DFT results

compound, space group, system, theory, remark, result
Y5ScSb6, C2/m, "neutral Y vacancy (site 1 of 3), 36-atom cell", GGA-PBEsol, -, density of states within about 0.4 eV of the Fermi energy 0.297 states/eV per atom
C40 TaSi2, P6422, -, AM05, -, density of states within about 0.4 eV of the Fermi energy 0.297 states/eV per atom
MnGaGe, No. 129, "Cd substitutional on Mn, on 1 of 8 sublattice sites", r²SCAN, -, density of states within about 0.4 eV of the Fermi energy 0.401 states/eV per atom; spin polarisation of the electronic states near the Fermi level -25.54 %; total magnetic moment per cell 22.97 Bohr magnetons; largest atomic spin magnetic moment 3.549 Bohr magnetons
W5Si3, C2/c, -, BEEF-vdW, -, density of states within about 0.4 eV of the Fermi energy 0.597 states/eV per atom
Sr4Ca6PdIr3, P1, -, GGA-PBEsol, -, "density of states within about 0.4 eV of the Fermi energy 0.472 states/eV per atom; energy of mixing ΔE_mix (reference states: Sr2Ca3Ir2 and Sr2Ca3Pd2, both in space group C2/m) -8.720 meV atom⁻¹"
Be2Hf, No. 191, -, r²SCAN+SOC, -, density of states within about 0.4 eV of the Fermi energy 0.514 states/eV per atom
LiLa3Ti4O12, No. 8, -, r²SCAN+rVV10, -, density of states within about 0.4 eV of the Fermi energy 0.316 states/eV per atom
Ti2TaVO8, No. 44, -, TASK, -, density of states within about 0.4 eV of the Fermi energy 0.284 states/eV per atom; spin polarisation of the electronic states near the Fermi level 97.98 %; largest atomic spin magnetic moment 1.821 Bohr magnetons
ruthenium dinitride, No. 58, "Cl substitutional on N, on 1 of 16 sublattice sites", r²SCAN+rVV10, -, density of states within about 0.4 eV of the Fermi energy 0.384 states/eV per atom
La4InCl5, No. 2, -, GGA-PBEsol, -, density of states within about 0.4 eV of the Fermi energy 0.534 states/eV per atom
W2TiMoS8, No. 156, "Sb substitutional on Mo, on 1 of 4 sublattice sites", rVV10, -, density of states within about 0.4 eV of the Fermi energy 0.240 states/eV per atom
Mg5Rh4In, No. 123, "neutral Mg monovacancy (site 1 of 3), 40-atom supercell", optB88-vdW, -, density of states within about 0.4 eV of the Fermi energy 0.659 states/eV per atom
Ba7Al10, R-3m, "Zn substituting for Al (site 2 of 3), 1 in 20", r²SCAN, -, density of states within about 0.4 eV of the Fermi energy 0.448 states/eV per atom
WTi3O8, No. 71, -, GGA-PBEsol, -, density of states within about 0.4 eV of the Fermi energy 0.531 states/eV per atom; largest atomic spin magnetic moment 0.000 Bohr magnetons
Si8C6SnGe, Pm, -, SCAN, -, density of states within about 0.4 eV of the Fermi energy 0.137 states/eV per atom
V3Al, No. 123, "Ta substitutional on vanadium (9-fold site), x_Ta = 4.17%", mTASK, -, density of states within about 0.4 eV of the Fermi energy 0.719 states/eV per atom
NbWMoS6, P3m1, "Ta substituting for Nb, 1 in 4", optB88-vdW, "doubtful: the cells may differ in a second way, such as a distortion that only some of them made, so their differences needn't come from the stated change", density of states within about 0.4 eV of the Fermi energy 0.249 states/eV per atom
MgAu5Bi, No. 123, "Ag substitutional on Au (12-fold site), on 1 of 20 sublattice sites", r²SCAN, -, density of states within about 0.4 eV of the Fermi energy 0.341 states/eV per atom
Ba3ZrCr2O9, P-3m1, -, HSE, -, density of states within about 0.4 eV of the Fermi energy 0.013 states/eV per atom; largest atomic spin magnetic moment 1.827 Bohr magnetons
SrMgGa, Pnma, -, GGA-PBEsol, -, density of states within about 0.4 eV of the Fermi energy 0.701 states/eV per atom
Hf2IrAl8, No. 123, "neutral Al on the Hf site, 33-atom supercell", r²SCAN, -, density of states within about 0.4 eV of the Fermi energy 0.339 states/eV per atom
Fe6Co4PtNi, No. 99, -, r²SCAN, -, density of states within about 0.4 eV of the Fermi energy 0.582 states/eV per atom; spin polarisation of the electronic states near the Fermi level -54.88 %; largest atomic spin magnetic moment 3.272 Bohr magnetons
Pt2Pd5Al, Pbam, "neutral Pd-on-Al antisite, 32-atom cell", r²SCAN, -, density of states within about 0.4 eV of the Fermi energy 1.104 states/eV per atom
ZrCoZn4, No. 51, -, HSE, -, density of states within about 0.4 eV of the Fermi energy 0.331 states/eV per atom; Voigt–Reuss–Hill shear modulus 52.80 GPa; VRH Young's modulus 136.9 GPa; Poisson's ratio (Voigt–Reuss–Hill average) 0.296
ScHfAg4, No. 123, "neutral Sc monovacancy, 24-atom supercell", r²SCAN, -, density of states within about 0.4 eV of the Fermi energy 0.513 states/eV per atom
Ga3Al3N4As2, No. 156, -, LDA, -, density of states within about 0.4 eV of the Fermi energy 0.125 states/eV per atom
FeNiAs, No. 189, "Cu substitutional on Ni, on 1 of 9 sublattice sites", HSEsol, not the ground state, density of states within about 0.4 eV of the Fermi energy 0.271 states/eV per atom; spin polarisation of the electronic states near the Fermi level 15.01 %; total magnetic moment per cell 27.55 Bohr magnetons; largest atomic spin magnetic moment 3.109 Bohr magnetons
Ca2Pt4GaSi3, C222, "Al substituting for Si (5-fold site), 1 in 9", GGA-PBEsol, -, density of states within about 0.4 eV of the Fermi energy 0.471 states/eV per atom
Ca2PdAl3, No. 194, "Na substitutional on Ca, on 1 of 12 sublattice sites", r²SCAN+rVV10, -, density of states within about 0.4 eV of the Fermi energy 0.387 states/eV per atom
Pt2Al3, No. 164, "Pb substitutional on Pt, on 1 of 18 sublattice sites", vdW-DF3-opt1, -, density of states within about 0.4 eV of the Fermi energy 0.184 states/eV per atom
Ti2B3, No. 15, "C substitutional on B (site 3 of 3), on 1 of 30 sublattice sites", r²SCAN, -, density of states within about 0.4 eV of the Fermi energy 0.289 states/eV per atom
Y2PtGa8, No. 123, -, r²SCAN+SOC, -, density of states within about 0.4 eV of the Fermi energy 0.314 states/eV per atom